DFT results

| Crystal | Case | Functional | Remark | Result |
|---|---|---|---|---|
| isolated neutral Ti–Cu atom pair | lowest state found, referenced to the free atoms | scalar-relativistic r2SCAN | not checked against measurements | interaction energy (0.2 Å apart) 11652.0 eV; interaction energy (0.25 Å apart) 7077.9 eV; interaction energy (0.3 Å apart) 4549.7 eV; interaction energy (0.35 Å apart) 3088.4 eV; interaction energy (0.4 Å apart) 2195.1 eV; interaction energy (0.45 Å apart) 1585.1 eV |
| an isolated pair of neutral Ga and Lu atoms | lowest electronic state found, relative to the separate atoms | scalar-relativistic r2SCAN | not checked against measurements | interaction energy (0.8 Å apart) 437.1 eV; interaction energy (0.9 Å apart) 263.9 eV; interaction energy (1 Å apart) 164.4 eV; interaction energy (1.1 Å apart) 104.3 eV; interaction energy (1.2 Å apart) 66.90 eV; interaction energy (1.3 Å apart) 43.37 eV |
| isolated neutral Na–In atom pair | lowest state found, referenced to the free atoms | scalar-relativistic PBE0 | not checked against measurements | interaction energy (1.8 Å apart) 4.520 eV; interaction energy (2 Å apart) 2.257 eV; interaction energy (2.2 Å apart) 0.915 eV; interaction energy (2.4 Å apart) 0.156 eV; interaction energy (2.6 Å apart) -0.252 eV |
| isolated neutral Ne–Os atom pair | lowest state found, referenced to the free atoms | scalar-relativistic ωB97M-V | not checked against measurements; lacks spin-orbit coupling, which matters here | interaction energy (0.9 Å apart) 128.5 eV; interaction energy (1 Å apart) 81.65 eV; interaction energy (1.1 Å apart) 51.92 eV; interaction energy (1.2 Å apart) 33.04 eV; interaction energy (1.3 Å apart) 21.21 eV; interaction energy (1.4 Å apart) 13.92 eV |
| isolated neutral Fe–Cd atom pair | lowest state found, referenced to the free atoms | scalar-relativistic Hartree-Fock | not checked against measurements | interaction energy (0.3 Å apart) 7991.9 eV; interaction energy (0.35 Å apart) 5376.8 eV; interaction energy (0.4 Å apart) 3746.1 eV; interaction energy (0.45 Å apart) 2700.0 eV; interaction energy (0.5 Å apart) 1988.7 eV; interaction energy (0.6 Å apart) 1056.4 eV |
| isolated neutral O–Hf atom pair | lowest state found, referenced to the free atoms | scalar-relativistic CCSD(T) | not checked against measurements | interaction energy (0.2 Å apart) 9072.1 eV; interaction energy (0.25 Å apart) 5532.8 eV; interaction energy (0.3 Å apart) 3591.4 eV; interaction energy (0.35 Å apart) 2398.5 eV; interaction energy (0.4 Å apart) 1645.4 eV; interaction energy (0.45 Å apart) 1162.5 eV |
| isolated neutral S–Cl atom pair | lowest state found, referenced to the free atoms | scalar-relativistic CCSD(T) | not checked against measurements | interaction energy (0.15 Å apart) 9748.9 eV; interaction energy (0.2 Å apart) 5607.7 eV; interaction energy (0.25 Å apart) 3534.1 eV; interaction energy (0.3 Å apart) 2415.3 eV; interaction energy (0.35 Å apart) 1753.6 eV; interaction energy (0.4 Å apart) 1248.3 eV |
| isolated neutral Be–Mg atom pair | lowest state found, referenced to the free atoms | scalar-relativistic ωB97M-V | not checked against measurements | interaction energy (0.6 Å apart) 102.2 eV; interaction energy (0.7 Å apart) 63.11 eV; interaction energy (0.8 Å apart) 41.35 eV; interaction energy (0.9 Å apart) 28.77 eV; interaction energy (1 Å apart) 21.11 eV; interaction energy (1.1 Å apart) 16.12 eV |
| isolated neutral Al–Cs atom pair | lowest state found, referenced to the free atoms | scalar-relativistic PBE0 | not checked against measurements | interaction energy (0.25 Å apart) 7564.4 eV; interaction energy (0.3 Å apart) 5043.5 eV; interaction energy (0.35 Å apart) 3476.7 eV; interaction energy (0.4 Å apart) 2448.1 eV; interaction energy (0.45 Å apart) 1775.8 eV; interaction energy (0.5 Å apart) 1325.4 eV |
| isolated neutral C–I atom pair | lowest state found, referenced to the free atoms | scalar-relativistic Hartree-Fock | not checked against measurements | interaction energy (1.8 Å apart) -0.259 eV; interaction energy (2 Å apart) -0.992 eV |
| neutral Ca atom interacting with a second neutral Ca atom in vacuum | lowest state found, referenced to the free atoms | scalar-relativistic r2SCAN | not checked against measurements | interaction energy (3 Å apart) 0.235 eV; interaction energy (3.25 Å apart) 0.054 eV; interaction energy (3.5 Å apart) -0.050 eV; interaction energy (3.75 Å apart) -0.198 eV |
| isolated neutral Co–Cs atom pair | lowest state found, referenced to the free atoms | scalar-relativistic PBE0 | not checked against measurements | interaction energy (2.2 Å apart) 0.327 eV; interaction energy (2.4 Å apart) -0.311 eV |
| isolated neutral Ti–Te atom pair | lowest state found, referenced to the free atoms | scalar-relativistic Hartree-Fock | not checked against measurements | interaction energy (0.25 Å apart) 11617.4 eV; interaction energy (0.3 Å apart) 7480.4 eV; interaction energy (0.35 Å apart) 5050.4 eV; interaction energy (0.4 Å apart) 3548.5 eV; interaction energy (0.45 Å apart) 2582.4 eV; interaction energy (0.5 Å apart) 1923.0 eV |
| isolated neutral Na–Rb atom pair | lowest state found, referenced to the free atoms | scalar-relativistic CCSD(T) | not checked against measurements | interaction energy (3 Å apart) -0.378 eV |
| an isolated pair of neutral B and Br atoms | lowest electronic state found, relative to the separate atoms | scalar-relativistic ωB97M-V | not checked against measurements | interaction energy (1.5 Å apart) -2.086 eV; interaction energy (1.6 Å apart) -3.441 eV |
| isolated neutral N–Al atom pair | lowest state found, referenced to the free atoms | scalar-relativistic MP2 | not checked against measurements | interaction energy (0.07 Å apart) 11771.9 eV; interaction energy (0.1 Å apart) 6983.6 eV; interaction energy (0.125 Å apart) 4903.8 eV; interaction energy (0.15 Å apart) 3622.0 eV; interaction energy (0.2 Å apart) 2195.8 eV; interaction energy (0.25 Å apart) 1442.8 eV |
| an isolated pair of neutral Kr and Tc atoms | lowest electronic state found, relative to the separate atoms | scalar-relativistic CCSD(T) | not checked against measurements | interaction energy (1.6 Å apart) 16.78 eV; interaction energy (1.8 Å apart) 7.952 eV; interaction energy (2.2 Å apart) 2.069 eV; interaction energy (2.4 Å apart) 1.128 eV; interaction energy (2.6 Å apart) 0.678 eV; interaction energy (2.8 Å apart) 0.436 eV |
| isolated neutral O–Se atom pair | lowest state found, referenced to the free atoms | scalar-relativistic MP2 | not checked against measurements | interaction energy (0.45 Å apart) 763.5 eV; interaction energy (0.5 Å apart) 560.4 eV; interaction energy (0.6 Å apart) 321.4 eV; interaction energy (0.7 Å apart) 193.6 eV; interaction energy (0.8 Å apart) 114.1 eV; interaction energy (0.9 Å apart) 64.19 eV |
| an isolated pair of neutral Cr and Re atoms | lowest electronic state found, relative to the separate atoms | scalar-relativistic LDA | not checked against measurements | interaction energy (0.3 Å apart) 9936.2 eV; interaction energy (0.35 Å apart) 6610.1 eV; interaction energy (0.4 Å apart) 4489.0 eV; interaction energy (0.45 Å apart) 3126.1 eV; interaction energy (0.5 Å apart) 2237.2 eV; interaction energy (0.6 Å apart) 1211.7 eV |
| an isolated pair of neutral Mo and Ag atoms | lowest electronic state found, relative to the separate atoms | scalar-relativistic Hartree-Fock | not checked against measurements | interaction energy (0.7 Å apart) 966.7 eV; interaction energy (0.8 Å apart) 565.0 eV; interaction energy (0.9 Å apart) 337.7 eV; interaction energy (1 Å apart) 209.1 eV; interaction energy (1.1 Å apart) 133.6 eV; interaction energy (1.2 Å apart) 87.83 eV |
| an isolated pair of neutral P and Tc atoms | lowest electronic state found, relative to the separate atoms | scalar-relativistic LDA | not checked against measurements | interaction energy (1.1 Å apart) 59.74 eV; interaction energy (1.2 Å apart) 35.81 eV; interaction energy (1.3 Å apart) 20.94 eV; interaction energy (1.4 Å apart) 10.84 eV; interaction energy (1.5 Å apart) 4.299 eV; interaction energy (1.6 Å apart) 0.111 eV |
| an isolated pair of neutral B and Cl atoms | lowest electronic state found, relative to the separate atoms | scalar-relativistic LDA | not checked against measurements | interaction energy (1.3 Å apart) -2.141 eV; interaction energy (1.4 Å apart) -4.348 eV |
| isolated neutral Cl–Sr atom pair | lowest state found, referenced to the free atoms | scalar-relativistic LDA | not checked against measurements | interaction energy (1.8 Å apart) 1.885 eV; interaction energy (2 Å apart) -2.196 eV; interaction energy (2.2 Å apart) -4.042 eV |
| isolated neutral Ca–Cs atom pair | lowest state found, referenced to the free atoms | scalar-relativistic CCSD(T) | not checked against measurements | interaction energy (1.5 Å apart) 37.98 eV; interaction energy (1.6 Å apart) 28.02 eV; interaction energy (2 Å apart) 9.104 eV; interaction energy (2.2 Å apart) 5.588 eV; interaction energy (2.4 Å apart) 3.599 eV; interaction energy (2.6 Å apart) 2.458 eV |